- CuAgRbCsTe$_{2}$ (space group P$\bar{6}$m2), (2+2) SL: vdW-DF-cx volume 32.8 Å3/atom
- NbWB4 (space group R-3m), 2 + 2 superlattice: r2SCAN meta-GGA volume 9.5 Å3/atom
- PtAlIn (space group P4/nmm), 1 + 1 superlattice: SevenNet-l3i5 (machine-learned potential) volume 19.8 Å3/atom
- GaMnB (space group C2/m): HSE06 hybrid DFT volume 10.2 Å3/atom